DFT results

formula; system; method; remark; result
hydroxylated anatase TiO₂(001) surface with a terminal OH density of 4.7 nm⁻²; reaction OH* + phenol → OPh* + H2O (surface group's replacement), 1.28 nm² supercell; r2SCAN+rVV10; -; "H-O distance at the transition state (a bond that the reaction forms) 1.29 Å; Ti-O distance at the transition state (a bond that the reaction forms) 2.02 Å; O-H distance at the transition state (a bond that the reaction breaks) 1.14 Å; Ti-O distance at the transition state (a bond that the reaction breaks) 2.42 Å; lower bound on the transition state's imaginary frequency 502 cm-1"
hydroxylated monoclinic ZrO2(-111), with 4.5 bridging OH per nm²; reaction O-H* + Zr(OtBu)4 → O-Zr(OtBu)3* + tBuOH (first ligand exchange), 1.33 nm² cell; r2SCAN+rVV10; -; "H-O distance at the transition state (a bond that the reaction forms) 1.09 Å; Zr-O distance at the transition state (a bond that the reaction forms) 2.19 Å; O-H distance at the transition state (a bond that the reaction breaks) 1.37 Å; Zr-O distance at the transition state (a bond that the reaction breaks) 2.27 Å"
bare Cu(100) facet; reaction H2O → OH* + H* (dissociative adsorption), 1.01 nm² supercell; r2SCAN+rVV10; -; "H-O distance at the transition state (a bond that the reaction breaks) 1.38 Å; lower bound on the transition state's imaginary frequency 1262 cm-1"
hydroxylated bixbyite In2O3(111), with 3.4 bridging OH per nm²; reaction O-H* + Sn(OMe)4 → O-Sn(OMe)3* + MeOH (first ligand exchange), 1.78 nm² cell; r2SCAN+rVV10; the saddle may be that of another motion; "H-O distance at the transition state (a bond that the reaction forms) 0.97 Å; Sn-O distance at the transition state (a bond that the reaction forms) 2.00 Å; O-H distance at the transition state (a bond that the reaction breaks) 2.09 Å; Sn-O distance at the transition state (a bond that the reaction breaks) 2.31 Å; lower bound on the transition state's imaginary frequency 36 cm-1"
hydroxylated β-Ga₂O₃(010) with a terminal-OH coverage of 5.8 per nm² and a bridging-OH coverage of 5.8 per nm²; reaction OH* + N2H4 → NHNH2* + H2O (surface group's replacement), 1.37 nm² supercell; r2SCAN+rVV10; -; "H-O distance at the transition state (a bond that the reaction forms) 1.10 Å; Ga-N distance at the transition state (a bond that the reaction forms) 1.99 Å; N-H distance at the transition state (a bond that the reaction breaks) 1.47 Å; Ga-O distance at the transition state (a bond that the reaction breaks) 2.24 Å; lower bound on the transition state's imaginary frequency 310 cm-1"